With HSE06 on r²SCAN geometries, we obtain for the extrinsic stacking fault on (111) in BeSe (space group F-43m) a potential energy offset for electrons across the fault, cation-face side minus anion-face side of -0.009 eV.
Calculations on an F atom (bonded to Si; one of 2 alike) of intact adsorbed SiF2 on bare Si(100), with buckled dimers (p(2×2)) (coverage 0.85 per nm²) with PBEsol ΔSCF on r²SCAN+rVV10 geometries (remark: not checked against measurements) yield a F 1s core-level shift with respect to Si-bound F in gaseous SiF2 of -2.30 eV.
Calculations on an Al atom (bonded to 1 H at 1.61 Å and 4 O at 1.79 to 1.96 Å; bonded to the added H; 1.1 Å into the amorphous Al2O3 from the interface) at interstitial H (charge -1; 2.0 Å into the amorphous Al2O3 from the interface) in a stack of amorphous ZrO2 on amorphous Al2O3 with HSE06 ΔSCF (remark: atoms' shifts narrowly missed their lab check; one small model of the interface; includes a wider rearrangement of the stack; the frozen core made Al's shifts 12% off in test molecules) yield an Al 2p chemical shift from the average binding energy in the bulk-like region of the amorphous Al2O3 in the absence of the defect of -0.72 eV.
Calculations on the Pt + Bi system (two neutral atoms in free space) (energy: CM frame, scattering: classical, potential: repulsive part, state: lowest found) with scalar-relativistic LDA (remark: not checked against measurements) yield a σ_MT(E = 100 eV) of 6.07 Å², a σ_MT(E = 300 eV) of 4.10 Å², a σ_MT(E = 1000 eV) of 2.43 Å² and a σ_MT(E = 3000 eV) of 1.40 Å².
Calculations on acetylacetone (enol) adsorbed on bare rutile SnO2(110) (coverage 0.78 per nm², reacted: split into C5H7O2 (on Sn) and H (on O), 1 O-H bond opened) with r²SCAN+rVV10 (remark: depends on the slab's thickness; other products may be lower) yield an E_ads for reactive adsorption from the gas phase (negative if exothermic) of -3.22 eV.
With rev-vdW-DF2//r²SCAN+rVV10, we obtain for the reaction Ru(EtCp)* + H2 → RuH* + EtCpH on amorphous Ta2O5 at a coverage of 4.7 OH/nm² after conversion of one O-H* site to O-Ru(EtCp)* by Ru(EtCp)₂ with release of EtCpH (cell footprint 1.27 nm²) (remark: not checked against measurements; a structure isn't fully relaxed; one patch of a glass that a learned potential made; other bonds change too; the slab has a lower form) an energy of the separated products relative to the separated reactants of 4.12 eV and a by-product desorption energy of 3.86 eV.
Calculations on monoclinic (P21/c) Hf0.5Zr0.5O2 with W on 12.5% of the cation sites and compensating vacancies on 6.25% of the cation sites (stress-free, one quasi-random Zr14Hf12W4O64 cell) with HSE06 (remark: not checked against measurements) yield a shortest lattice parameter of the pseudocubic cell of 5.130 Å, an intermediate edge length of the pseudocubic cell of 5.157 Å and a largest of the three pseudocubic cell lengths of 5.334 Å.
With CCSD(T)//ωB97X-D3(BJ), we obtain for the electron-attachment-induced fragmentation of vapor-phase CF3I into CF3⁻ and neutral I (remark: not checked against measurements) a minimum energy thermochemically required for the reaction at 0 K of 0.48 eV.